According to r2SCAN-D4/SMD//B3LYP-D4, Si–N bond scission by aqueous HF/CH3COOH in the SiN_x model cluster SiF3-N(SiH3)2 (3 additional explicit water molecules, 1 M preassociated etchant, alternative associative pathway, not the lowest path found) (remark: this method missed its lab check; ωB97M-V's Si-N barriers are far below those from measured etch rates) has a Gibbs energy barrier at 25 °C (largest rise from the reactants or any minimum reached first) of 26.4 kJ/mol.
According to ωB97M-V/SMD//B3LYP-D4, the reaction of the H2F3⁻ anion with Si(OH)F2–OSi(OH)3 (model compound for SiO2) that cleaves the Si–O linkage in water (3 extra explicit H2O, [etchant] = 1 M, associative pathway) (remark: this method missed its lab check) has a Gibbs energy barrier at 25 °C (largest rise from the reactants or any minimum reached first) of 27.8 kJ/mol and a log10 of the Eyring rate per bond in s⁻¹ (25 °C, 1 mol/L of etchant) of 7.9.
According to r2SCAN-D4/SMD//B3LYP-D4, the aqueous cleavage of the Si-C bond of Si(OH)3-CH3 (a cluster model of a low-k organosilicate) by HF2⁻ (2 further explicit waters, etchant at 1 mol/L, associative path) (remark: this method missed its lab check) has a Gibbs energy barrier at 25 °C (largest rise from the reactants or any minimum reached first) of 138.4 kJ/mol and a log10 of the Eyring rate per bond in s⁻¹ (25 °C, 1 mol/L of etchant) of -11.5.
According to LC-ωPBE-D3(BJ)/SMD//B3LYP-D4, the aqueous cleavage of the Ge-O bond of Ge(GeH3)3-OH (a cluster model of germanium) by F⁻ (3 additional explicit waters, etchant concentration 1 mol/L, associative mechanism, alternative to the lowest-energy path located) (remark: this method missed its lab check; rough, as a constrained structure stands in for a saddle) has a Gibbs energy barrier at 25 °C (largest rise from the reactants or any minimum reached first) of 93.7 kJ/mol.
At the ωB97M-V/C-PCM//B3LYP-D4 level, the aqueous oxidation of the Si-Si bond of Si(BH3⁻)(SiH3)(OH)-SiH3 (a cluster model of silicon with boron) by peracetic acid (microsolvated by 3 additional waters, 1 mol/L etchant, concerted oxidation) (remark: this method missed its lab check) shows a Gibbs energy barrier at 25 °C (largest rise from the reactants or any minimum reached first) of 94.6 kJ/mol and a log10 of the Eyring rate per bond in s⁻¹ (25 °C, 1 mol/L of etchant) of -3.8.
According to PBE0-D3(BJ)/SMD//B3LYP-D4, the oxidative attack of peracetic acid on the Si–Ge bond of Si(OH)F2–GeH3 (a cluster mimicking SiGe) in aqueous medium (reactants plus 3 explicit H2O, etchant conc. 1 M, multistep oxidative route) (remark: this method missed its lab check; ωB97M-V's barriers for Ge and SiGe are far above those from measured etch rates) has a Gibbs energy barrier at 25 °C (largest rise from the reactants or any minimum reached first) of 48.4 kJ/mol and a log10 of the Eyring rate per bond in s⁻¹ (25 °C, 1 mol/L of etchant) of 4.3.
According to ωB97M-V/C-PCM//B3LYP-D4, the Ge–H bond of Ge(GeH3)3–H, a germanium cluster model, cleaved by HF2⁻ with NH4⁺ in water (3 more waters included explicitly, 1 mol dm⁻³ etchant with its components already associated, proceeds directly with no adduct) (remark: this method missed its lab check; ωB97M-V's barriers for Ge and SiGe are far above those from measured etch rates) has a Gibbs energy barrier at 25 °C (largest rise from the reactants or any minimum reached first) of 147.2 kJ/mol and a log10 of the Eyring rate per bond in s⁻¹ (25 °C, 1 mol/L of preassociated etchant) of -13.0.
According to LC-ωPBE-D3(BJ)/SMD//B3LYP-D4, the reaction of the OH⁻ anion with SiF3–Ge(GeH3)3 (model compound for SiGe) that cleaves the Si–Ge linkage in water (3 extra explicit H2O, [etchant] = 1 M, associative pathway) (remark: this method missed its lab check; rough, as its top isn't a saddle; ωB97M-V's barriers for Ge and SiGe are far above those from measured etch rates) has a Gibbs energy barrier at 25 °C (largest rise from the reactants or any minimum reached first) of 49.5 kJ/mol and a log10 of the Eyring rate per bond in s⁻¹ (25 °C, 1 mol/L of etchant) of 4.1.
At the ωB97M-V/SMD//B3LYP-D4 level, the wet-etch step in which OH⁻ cleaves the Si-O bond of Si(GeH3)3-OH, a cluster representing SiGe, in aqueous solution (3 extra explicit H2O, [etchant] = 1 M, associative pathway) (remark: this method missed its lab check) shows a Gibbs energy barrier at 25 °C (largest rise from the reactants or any minimum reached first) of 54.0 kJ/mol, a log10 of the Eyring rate per bond in s⁻¹ (25 °C, 1 mol/L of etchant) of 3.3 and a log10 of the second-order Eyring rate constant per bond in L mol⁻¹ s⁻¹ (25 °C, dilute limit) of 6.1.
At the ωB97M-V/C-PCM//B3LYP-D4 level, the aqueous cleavage of the Si-N bond of Si(NHSiH3)2(NH2)-NH2 (a cluster model of silicon nitride) by two HF (3 further explicit waters, etchant at 1 mol/L, its parts already together, associative path) (remark: this method missed its lab check; ωB97M-V's Si-N barriers are far below those from measured etch rates) shows a Gibbs energy barrier at 25 °C (largest rise from the reactants or any minimum reached first) of 37.9 kJ/mol and a log10 of the Eyring rate per bond in s⁻¹ (25 °C, 1 mol/L of preassociated etchant) of 6.2.
According to r2SCAN-D4/SMD//B3LYP-D4, the aqueous cleavage of the Si-O bond of Si(OSiH3)F2-OSiH3 (a cluster model of SiO2) by H3PO4 (4 further explicit waters, etchant at 1 mol/L, associative path) (remark: this method missed its lab check) has a Gibbs energy barrier at 25 °C (largest rise from the reactants or any minimum reached first) of 52.2 kJ/mol and a log10 of the Eyring rate per bond in s⁻¹ (25 °C, 1 mol/L of etchant) of 3.6.
According to r2SCAN-D4/SMD//B3LYP-D4, the etch reaction in which HCl in water breaks the Zn-O bond of Zn(OH)(H2O)2-OZn(OH)(H2O)2 (a cluster mimicking IGZO, ITO or another oxide of In, Ga, Zn or Sn) (pathway with the new ligand coordinating to the metal first, 3 additional explicit waters, preformed etchant complex at 1 mol/L) (remark: this method missed its lab check; the metal has fewer neighbors than in many solids, so may react far more easily than its film; the metal may hold too few waters; ωB97M-V's barriers on metals are below measured ones; forms with a further bridge, which can be much lower, were left out) has a Gibbs energy barrier at 25 °C (largest rise from the reactants or any minimum reached first) of 41.9 kJ/mol and a log10 of the Eyring rate per bond in s⁻¹ (25 °C, 1 mol/L of preassociated etchant) of 5.5.
At the ωB97M-V/SMD//B3LYP-D4 level, the SiF3-Si(GeH3)3 SiGe cluster model with its Si-Si bond oxidized by HO2⁻ in aqueous solution (reactants plus 3 explicit H2O, etchant conc. 1 M, multistep oxidative route) (remark: this method missed its lab check; another path, with a much lower barrier, may be taken instead) shows a Gibbs energy barrier at 25 °C (largest rise from the reactants or any minimum reached first) of 38.3 kJ/mol and a log10 of the Eyring rate per bond in s⁻¹ (25 °C, 1 mol/L of etchant) of 6.1.
According to ωB97M-V/C-PCM//B3LYP-D4, the reaction of the OH⁻ anion with Ge(SiH3)(OH)2–SiH3 (model compound for SiGe) that cleaves the Ge–Si linkage in water (4 extra explicit H2O, [etchant] = 1 M, associative pathway) (remark: this method missed its lab check; ωB97M-V's barriers for Ge and SiGe are far above those from measured etch rates) has a Gibbs energy barrier at 25 °C (largest rise from the reactants or any minimum reached first) of 63.9 kJ/mol and a log10 of the Eyring rate per bond in s⁻¹ (25 °C, 1 mol/L of etchant) of 1.6.
At the ωB97M-V/C-PCM//B3LYP-D4 level, the Ge–O bond-breaking reaction in aqueous OH⁻ etching of SiGe oxide, modeled by the Ge(OH)F2-OSiH3 cluster (3 additional explicit waters, etchant concentration 1 mol/L, associative mechanism, alternative to the lowest-energy path located) (remark: this method missed its lab check) shows a Gibbs energy barrier at 25 °C (largest rise from the reactants or any minimum reached first) of 57.6 kJ/mol.
According to ωB97M-V/SMD//B3LYP-D4, aqueous Si-N bond scission in Si(NHSiH3)(OH)2-NHSiH3 (a cluster representing silicon nitride) by H3PO4 in the presence of H3O⁺ (3 additional explicit water molecules, 1 M preassociated etchant, associative pathway) (remark: this method missed its lab check; ωB97M-V's Si-N barriers are far below those from measured etch rates) has a Gibbs energy barrier at 25 °C (largest rise from the reactants or any minimum reached first, even off the path) of 26.5 kJ/mol and a log10 of the Eyring rate per bond in s⁻¹ (25 °C, 1 mol/L of preassociated etchant) of 8.2.
At the LC-ωPBE-D3(BJ)/SMD//B3LYP-D4 level, aqueous Si–Si hydrolysis of the silicon model cluster Si(SiH3)(OH)2–SiH3 (4 additional explicit water molecules, pure water, direct pathway without an adduct) (remark: this method missed its lab check) shows a Gibbs energy barrier at 25 °C (largest rise from the reactants or any minimum reached first) of 102.1 kJ/mol and a log10 of the Eyring rate per bond in s⁻¹ (25 °C, in pure water) of -5.1.
According to DLPNO-CCSD(T)/CBS//B3LYP-D4 plus ωB97M-V/SMD solvation, the aqueous cleavage of the Si-N bond of SiF3-N(CH3)2 (a cluster model of SiCN) by HF (3 further explicit waters, etchant at 1 mol/L, an alternative to the lowest path found, associative path) (remark: this method missed its lab check; rough, as a constrained structure stands in for a saddle; ωB97M-V's Si-N barriers are far below those from measured etch rates) has a Gibbs energy barrier at 25 °C (largest rise from the reactants or any minimum reached first) of 63.4 kJ/mol.
According to ωB97M-V/C-PCM//B3LYP-D4, the aqueous oxidation of the Ge-Ge bond of Ge(GeH3)2(OH)-GeH3 (a cluster model of germanium) by ClO⁻ (3 further explicit waters, etchant at 1 mol/L, an alternative to the lowest path found, multistep oxidation) (remark: this method missed its lab check; rough, as a constrained structure stands in for a saddle; only the oxidant's O transfer was searched, and its Cl transfer may be much faster; ωB97M-V's barriers for Ge and SiGe are far above those from measured etch rates) has a Gibbs energy barrier at 25 °C (largest rise from the reactants or any minimum reached first) of 84.0 kJ/mol.
At the LC-ωPBE-D3(BJ)/SMD//B3LYP-D4 level, hydrolytic cleavage of the germanium–oxygen bond of the GeO2 model compound Ge(OH)3-OGe(OH)3 by H3O⁺ in aqueous acid (6 extra explicit H2O, [etchant] = 1 M, associative pathway) (remark: this method missed its lab check; probably too high, as the hydronium must stay beside the bond) shows a Gibbs energy barrier at 25 °C (largest rise from the reactants or any minimum reached first) of 48.7 kJ/mol and a log10 of the Eyring rate per bond in s⁻¹ (25 °C, 1 mol/L of etchant) of 4.3.
At the LC-ωPBE-D3(BJ)/SMD//B3LYP-D4 level, aqueous H3PO4 etching of the Hf–O bond of Hf(OH)3-OAl(OH)2(H2O) (cluster model of doped/mixed HfO2) (3 extra explicit H2O, [etchant] = 1 M, incoming ligand coordinates to the metal first) (remark: this method missed its lab check; the metal has fewer neighbors than in many solids, so may react far more easily than its film; the metal may hold too few waters; ωB97M-V's barriers on metals are below measured ones; forms with a further bridge, which can be much lower, were left out) shows a Gibbs energy barrier at 25 °C (largest rise from the reactants or any minimum reached first) of 41.3 kJ/mol and a log10 of the Eyring rate per bond in s⁻¹ (25 °C, 1 mol/L of etchant) of 5.6.
At the r2SCAN-D4/SMD//B3LYP-D4 level, the cleavage of the Si–Si bond in the Si cluster model Si(SiH3)(OH)2-SiH3 by aqueous HF2⁻ (2 extra explicit H2O, [etchant] = 1 M, associative pathway) (remark: this method missed its lab check) shows a Gibbs energy barrier at 25 °C (largest rise from the reactants or any minimum reached first) of 52.1 kJ/mol and a log10 of the Eyring rate per bond in s⁻¹ (25 °C, 1 mol/L of etchant) of 3.7.
According to ωB97M-V/SMD//B3LYP-D4, the aqueous cleavage of the Ge-Ge bond of Ge(OH)2F-GeH3 (a cluster model of germanium) by HF2⁻ (3 further explicit waters, etchant at 1 mol/L, associative path) (remark: this method missed its lab check; B3LYP-D4 and ωB97M-V disagree, so the saddle may be misplaced; ωB97M-V's barriers for Ge and SiGe are far above those from measured etch rates) has a Gibbs energy barrier at 25 °C (largest rise from the reactants or any minimum reached first) of 132.4 kJ/mol, a log10 of the Eyring rate per bond in s⁻¹ (25 °C, 1 mol/L of etchant) of -10.4 and a log10 of the second-order Eyring rate constant per bond in L mol⁻¹ s⁻¹ (25 °C, dilute limit) of -10.4.
At the ωB97M-V/C-PCM//B3LYP-D4 level, the reaction of the OH⁻ anion with Si(GeH3)(SiH3)(OH)–GeH3 (model compound for SiGe) that cleaves the Si–Ge linkage in water (3 extra explicit H2O, [etchant] = 1 M, direct, adduct-free alternative to the lowest pathway found) (remark: this method missed its lab check; ωB97M-V's barriers for Ge and SiGe are far above those from measured etch rates) shows a Gibbs energy barrier at 25 °C (largest rise from the reactants or any minimum reached first) of 53.3 kJ/mol.